Simulation summary

According to HSE06 with spin–orbit coupling, zirconium silicon telluride (P4/nmm) has a ni at room temperature of 6.8e+20 per cm³, a ni at 600 K of 7.1e+20 per cm³ and a ni at 900 K of 7.7e+20 per cm³. At the r²SCAN with spin–orbit coupling level, wurtzite cuprous hydride (remark: The undoped crystal's own electrons and holes change the coefficient by 10 μV/K or more up to 10¹⁸ per cm³ at 600 K and up to 10¹⁹ at 900 K, and the second set's often at heavier doping and lower temperature too. Those values hang on the gap, and on giving electrons and holes the same relaxation time. r2SCAN usually makes a gap too narrow. HSE06 gives these bands a gap of 1.46 eV) shows a ni at 600 K of 1e+17 per cm³ and a ni at 900 K of 1.9e+18 per cm³. According to HSE06 with spin–orbit coupling, In2 Sn1 Te4 (I4̄) has a ni at 600 K of 9e+16 per cm³ and a ni at 900 K of 1.5e+18 per cm³. According to r²SCAN with spin–orbit coupling, rock-salt samarium monobismuthide (remark: The undoped crystal's own electrons and holes change the coefficient by 10 μV/K or more up to 10²¹ per cm³ at 300 K, up to 10²¹ at 600 K and up to 10²¹ at 900 K, and the second set's often at heavier doping and lower temperature too. Those values, of which some even have their sign reversed, hang on the overlap, and on giving electrons and holes the same relaxation time. r2SCAN can close a real gap. In the DFT code and without spin-orbit coupling, HSE06 gives these bands no gap) has a ni at room temperature of 5.6e+20 per cm³, a ni at 600 K of 5.7e+20 per cm³ and a ni at 900 K of 6.1e+20 per cm³. At the HSE06 with spin–orbit coupling level, BaGe2As2 (P42mc) shows a ni at 600 K of 3e+16 per cm³ and a ni at 900 K of 6e+17 per cm³. At the HSE06 with spin–orbit coupling level, epsilon-hafnium(II) hydride (I4/mmm) shows a ni at room temperature of 1.3e+21 per cm³, a ni at 600 K of 1.4e+21 per cm³ and a ni at 900 K of 1.5e+21 per cm³. At the r²SCAN with spin–orbit coupling level, La1 Mg1 Sn2 (I4̄2m) (remark: The undoped crystal's own electrons and holes change the coefficient by 10 μV/K or more up to 10²¹ per cm³ at 300 K, up to 10²¹ at 600 K and up to 10²¹ at 900 K, and the second set's often at heavier doping and lower temperature too. Those values hang on the overlap, and on giving electrons and holes the same relaxation time. r2SCAN can close a real gap. HSE06 gives these bands no gap) shows a ni at room temperature of 3.4e+20 per cm³, a ni at 600 K of 4.1e+20 per cm³ and a ni at 900 K of 5.1e+20 per cm³. According to r²SCAN with spin–orbit coupling, As1 Au1 Cu2 Se4 (I4̄2m) (remark: The undoped crystal's own electrons and holes change the coefficient by 10 μV/K or more up to 10²¹ per cm³ at 300 K, up to 10²¹ at 600 K and up to 10²¹ at 900 K, and the second set's often at heavier doping and lower temperature too. Those values hang on the overlap, and on giving electrons and holes the same relaxation time. r2SCAN can close a real gap) has a ni at room temperature of 3e+20 per cm³, a ni at 600 K of 3.8e+20 per cm³ and a ni at 900 K of 5.2e+20 per cm³. At the r²SCAN with spin–orbit coupling level, Ge3 Sn1 Te4 (R3m) (remark: The undoped crystal's own electrons and holes change the coefficient by 10 μV/K or more up to 10¹⁸ per cm³ at 300 K, up to 10¹⁹ at 600 K and up to 10¹⁹ at 900 K, and the second set's often at heavier doping and lower temperature too. Those values hang on the gap, and on giving electrons and holes the same relaxation time. r2SCAN usually makes a gap too narrow. HSE06 gives these bands a gap of 0.17 eV) shows a ni at room temperature of 2.4e+17 per cm³, a ni at 600 K of 2.8e+18 per cm³ and a ni at 900 K of 1.3e+19 per cm³. According to r²SCAN with spin–orbit coupling, Ca1 Cu1 P1 (P6₃/mmc) (remark: The undoped crystal's own electrons and holes change the coefficient by 10 μV/K or more up to 10¹⁹ per cm³ at 300 K, up to 10²⁰ at 600 K and up to 10²⁰ at 900 K, and the second set's often at heavier doping and lower temperature too. Those values hang on the overlap, and on giving electrons and holes the same relaxation time. r2SCAN can close a real gap. HSE06 gives these bands a gap of 0.40 eV) has a ni at room temperature of 3.3e+19 per cm³, a ni at 600 K of 7.7e+19 per cm³ and a ni at 900 K of 1.4e+20 per cm³. According to r²SCAN with spin–orbit coupling, BaSi7P10 (P1) (remark: The undoped crystal's own electrons and holes change the coefficient by 10 μV/K or more up to 10¹⁸ per cm³ at 900 K, and the second set's often at heavier doping and lower temperature too. Those values hang on the gap, and on giving electrons and holes the same relaxation time. r2SCAN usually makes a gap too narrow. HSE06 gives these bands a gap of 1.38 eV) has a ni at 600 K of 6.2e+15 per cm³ and a ni at 900 K of 3.5e+17 per cm³. According to r²SCAN with spin–orbit coupling, As3 Cd2 I1 (C2/c) (remark: The undoped crystal's own electrons and holes change the coefficient by 10 μV/K or more up to 10¹⁸ per cm³ at 900 K, and the second set's often at heavier doping and lower temperature too. Those values hang on the gap, and on giving electrons and holes the same relaxation time. r2SCAN usually makes a gap too narrow. HSE06 gives these bands a gap of 1.44 eV) has a ni at 600 K of 1.1e+15 per cm³ and a ni at 900 K of 9.4e+16 per cm³. According to r²SCAN with spin–orbit coupling, alpha-SnS (Pnma) (remark: The undoped crystal's own electrons and holes change the coefficient by 10 μV/K or more up to 10¹⁸ per cm³ at 900 K, and the second set's often at heavier doping and lower temperature too. Those values hang on the gap, and on giving electrons and holes the same relaxation time. r2SCAN usually makes a gap too narrow. HSE06 gives these bands a gap of 1.17 eV) has a ni at 600 K of 3.5e+15 per cm³ and a ni at 900 K of 1.7e+17 per cm³. According to r²SCAN with spin–orbit coupling, Al2 Cu3 Ga1 Se6 (C2) (remark: The undoped crystal's own electrons and holes change the coefficient by 10 μV/K or more up to 10¹⁸ per cm³ at 900 K, and the second set's often at heavier doping and lower temperature too. Those values hang on the gap, and on giving electrons and holes the same relaxation time. r2SCAN usually makes a gap too narrow. HSE06 gives these bands a gap of 1.87 eV) has a ni at 600 K of 4.9e+14 per cm³ and a ni at 900 K of 4.2e+16 per cm³. According to HSE06 with spin–orbit coupling, Bi2 Ca2 Se1 Sr2 (I4/mmm) has a ni at room temperature of 1e+14 per cm³, a ni at 600 K of 4.4e+16 per cm³ and a ni at 900 K of 5.6e+17 per cm³. According to r²SCAN with spin–orbit coupling, Au1 Cu1 Se4 (P2₁/m) (remark: The undoped crystal's own electrons and holes change the coefficient by 10 μV/K or more up to 10¹⁹ per cm³ at 300 K, up to 10²⁰ at 600 K and up to 10²⁰ at 900 K, and the second set's often at heavier doping and lower temperature too. Those values, of which some even have their sign reversed, hang on the gap, and on giving electrons and holes the same relaxation time. r2SCAN usually makes a gap too narrow. HSE06 gives these bands a gap of 0.52 eV) has a ni at room temperature of 1.4e+18 per cm³, a ni at 600 K of 1.2e+19 per cm³ and a ni at 900 K of 3.4e+19 per cm³. At the HSE06 with spin–orbit coupling level, tetradymite (Bi₂Te₂S) shows a ni at room temperature of 9.4e+16 per cm³, a ni at 600 K of 2.1e+18 per cm³ and a ni at 900 K of 9.1e+18 per cm³. According to r²SCAN with spin–orbit coupling, bismuth disulfide (C2/m) (remark: The undoped crystal's own electrons and holes change the coefficient by 10 μV/K or more up to 10¹⁸ per cm³ at 900 K, and the second set's often at heavier doping and lower temperature too. Those values hang on the gap, and on giving electrons and holes the same relaxation time. r2SCAN usually makes a gap too narrow. HSE06 gives these bands a gap of 1.47 eV) has a ni at 600 K of 6e+15 per cm³ and a ni at 900 K of 4.1e+17 per cm³. At the HSE06 with spin–orbit coupling level, Hg1 Se4 Zn3 (Pmn2₁) shows a ni at 900 K of 9e+14 per cm³. According to r²SCAN with spin–orbit coupling, Cd2 P1 Sb3 Sn2 (C2) (remark: The undoped crystal's own electrons and holes change the coefficient by 10 μV/K or more up to 10¹⁸ per cm³ at 300 K, up to 10¹⁹ at 600 K and up to 10²⁰ at 900 K, and the second set's often at heavier doping and lower temperature too. Those values, of which some even have their sign reversed, hang on the gap, and on giving electrons and holes the same relaxation time. r2SCAN usually makes a gap too narrow. HSE06 gives these bands a gap of 0.26 eV) has a ni at room temperature of 2.7e+17 per cm³, a ni at 600 K of 1.5e+18 per cm³ and a ni at 900 K of 5.3e+18 per cm³. At the r²SCAN with spin–orbit coupling level, Ag2 Cd1 Ge1 S4 (I4̄2m) (remark: The undoped crystal's own electrons and holes change the coefficient by 10 μV/K or more up to 10¹⁸ per cm³ at 900 K, and the second set's often at heavier doping and lower temperature too. Those values hang on the gap, and on giving electrons and holes the same relaxation time. r2SCAN usually makes a gap too narrow. HSE06 gives these bands a gap of 1.63 eV) shows a ni at 600 K of 4.2e+15 per cm³ and a ni at 900 K of 1.9e+17 per cm³. According to r²SCAN with spin–orbit coupling, red copper oxide (Pn3̄m) (remark: The undoped crystal's own electrons and holes change the coefficient by 10 μV/K or more up to 10¹⁸ per cm³ at 600 K and up to 10¹⁹ at 900 K, and the second set's often at heavier doping and lower temperature too. Those values, of which some even have their sign reversed, hang on the gap, and on giving electrons and holes the same relaxation time. r2SCAN usually makes a gap too narrow. HSE06 gives these bands a gap of 1.92 eV) has a ni at 600 K of 1e+17 per cm³ and a ni at 900 K of 2.3e+18 per cm³. According to r²SCAN with spin–orbit coupling, Ag1 Hf1 In1 S4 (Imma) (remark: The undoped crystal's own electrons and holes change the coefficient by 10 μV/K or more up to 10¹⁸ per cm³ at 900 K, and the second set's often at heavier doping and lower temperature too. Those values hang on the gap, and on giving electrons and holes the same relaxation time. r2SCAN usually makes a gap too narrow. HSE06 gives these bands a gap of 1.55 eV) has a ni at 600 K of 3.9e+15 per cm³ and a ni at 900 K of 2.4e+17 per cm³. At the HSE06 with spin–orbit coupling level, La4 N2 S1 Se2 (C2/m) shows a ni at 900 K of 6.3e+15 per cm³. At the HSE06 with spin–orbit coupling level, Cu1 Ga1 Hg2 S4 (I4̄) shows a ni at 600 K of 1.9e+15 per cm³ and a ni at 900 K of 9.3e+16 per cm³. At the HSE06 with spin–orbit coupling level, K4 P3 (Cmcm) shows a ni at room temperature of 2.2e+21 per cm³, a ni at 600 K of 2.2e+21 per cm³ and a ni at 900 K of 2.1e+21 per cm³. According to HSE06 with spin–orbit coupling, Ag2 Hg1 S2 Se2 Si1 (Fmm2) has a ni at 600 K of 7.7e+14 per cm³ and a ni at 900 K of 5.1e+16 per cm³. According to HSE06 with spin–orbit coupling, Al1 Fe1 Hf1 Ir1 (F4̄3m) has a ni at 900 K of 4.7e+16 per cm³. According to HSE06 with spin–orbit coupling, As3 P1 Ru2 (Pm) has a ni at 600 K of 1.3e+16 per cm³ and a ni at 900 K of 4.9e+17 per cm³. At the r²SCAN with spin–orbit coupling level, DyMgIn (P-62m) (remark: The undoped crystal's own electrons and holes change the coefficient by 10 μV/K or more up to 10²⁰ per cm³ at 300 K, up to 10²¹ at 600 K and up to 10²¹ at 900 K, and the second set's often at heavier doping and lower temperature too. Those values, of which some even have their sign reversed, hang on the overlap, and on giving electrons and holes the same relaxation time. r2SCAN can close a real gap. In the DFT code and without spin-orbit coupling, HSE06 gives these bands no gap) shows a ni at room temperature of 3.3e+20 per cm³, a ni at 600 K of 3.7e+20 per cm³ and a ni at 900 K of 4.6e+20 per cm³. According to HSE06 with spin–orbit coupling, Ba2 N1 Sb1 Zn1 (P2₁/m) has a ni at 600 K of 9.1e+15 per cm³ and a ni at 900 K of 3.7e+17 per cm³. At the r²SCAN with spin–orbit coupling level, Na3AgO2 (Ibam) shows a ni at 900 K of 7.8e+15 per cm³.